Calculated properties

We ran BEEF-vdW on Ga2IrBa (No. 194) and found that its density of states within about 0.2 eV of the Fermi level is 0.809 states/eV per atom. We ran WC on Ti3Nb3Au2 (R32) and found that its density of states within about 0.2 eV of the Fermi level is 0.675 states/eV per atom. We ran PBEsol+SOC on Y2FeC (Immm) and found that its density of states within about 0.2 eV of the Fermi level is 0.808 states/eV per atom, its largest spin moment on one atom is 0.860 μB and its largest orbital moment on one atom, in size is 0.015 μB. We ran r2SCAN+D3(BJ) on Bi3Se4 (R-3m) (at 1.5 GPa) and found that its density of states within about 0.2 eV of the Fermi level is 0.386 states/eV per atom. When In3Se (No. 166) is calculated with MS1, the density of states within about 0.2 eV of the Fermi level is 0.377 states/eV per atom and the mean Fermi velocity is 9.075 10⁵ m/s. We ran vdW-DF2 on Nb3Te2 (I4/mmm) (+1.5% uniaxial strain along [110], other dimensions held) and found that its density of states within about 0.2 eV of the Fermi level is 0.514 states/eV per atom. We ran MS-B86bl on Al2NiCo2Ti (No. 38) and found that its density of states within about 0.2 eV of the Fermi level is 0.689 states/eV per atom. When ReTe2 (No. 164) is calculated with rev-vdW-DF2, the density of states within about 0.2 eV of the Fermi level is 0.678 states/eV per atom, the mean Fermi velocity is 3.306 10⁵ m/s, the spin polarisation near the Fermi level is 62.15 %, the largest spin moment on one atom is 1.007 μB and the energy relative to the trigonal prismatic (2H) structure is 106.2 meV/atom. When MoTiSe4 (No. 8) is calculated with HSE06+D3(BJ), the density of states within about 0.2 eV of the Fermi level is 0.239 states/eV per atom. When CuRuMo (No. 107) is calculated with r2SCAN+rVV10, the density of states within about 0.2 eV of the Fermi level is 0.872 states/eV per atom and the mean Fermi velocity is 2.604 10⁵ m/s. We ran SCAN on IrBa2N6 (No. 225) (on the lattice of Ba2IrO6) and found that its density of states within about 0.2 eV of the Fermi level is 1.213 states/eV per atom. We ran DFT (r2SCAN) on BaEuAg2Cu2Ge4 (C222) and found that its density of states within about 0.2 eV of the Fermi level is 0.547 states/eV per atom, its spin polarisation near the Fermi level is 39.48 % and its largest spin moment on one atom is 6.830 μB. When MoCr6Nb (No. 123) is calculated with DFT (PBEsol), the density of states within about 0.2 eV of the Fermi level is 0.553 states/eV per atom. We ran AM05+SOC on Al3Cu5 (No. 156) (remark: doubtful) and found that its density of states within about 0.2 eV of the Fermi level is 0.336 states/eV per atom. We ran WC on Bi2Zn2Ba (No. 139) and found that its density of states within about 0.2 eV of the Fermi level is 0.271 states/eV per atom. When Ag3RhSr4 (No. 166) is calculated with mBEEF, the density of states within about 0.2 eV of the Fermi level is 0.542 states/eV per atom. We ran HSE12s on WB2 (No. 166) and found that its density of states within about 0.2 eV of the Fermi level is 0.247 states/eV per atom. We ran DFT (r2SCAN) on AgCu4 (No. 87) and found that its density of states within about 0.2 eV of the Fermi level is 0.286 states/eV per atom. When Ag4Au3 (No. 71) (+0.75% uniaxial strain along [100]) is calculated with DFT (PBEsol), the density of states within about 0.2 eV of the Fermi level is 0.260 states/eV per atom, the energy relative to the unstrained cell is 0.170 meV/atom and the uniaxial stress, positive in tension is 0.550 GPa. When Mg4Sn3 (Immm) (+3.6% shear strain between [100] and [010]) is calculated with DFT (PBEsol), the density of states within about 0.2 eV of the Fermi level is 0.403 states/eV per atom, the energy relative to the unstrained cell is 1.272 meV/atom and the shear stress is 0.501 GPa. When AlNbTi2 (No. 123) is calculated with HSE12s, the density of states within about 0.2 eV of the Fermi level is 0.779 states/eV per atom and the mean Fermi velocity is 4.597 10⁵ m/s. We ran DFT (r2SCAN) on MnFeIr2Co2Pb2 (P-4m2) and found that its density of states within about 0.2 eV of the Fermi level is 0.208 states/eV per atom, its spin polarisation near the Fermi level is 84.29 % and its largest spin moment on one atom is 3.888 μB. When PtNiNb5Ti (No. 25) (-1.5% biaxial strain in the (100) plane) is calculated with HISS+SOC, the density of states within about 0.2 eV of the Fermi level is 0.508 states/eV per atom. When Pd5Pt2 (No. 12) (+1% biaxial strain in the (001) plane) is calculated with WC, the density of states within about 0.2 eV of the Fermi level is 2.032 states/eV per atom.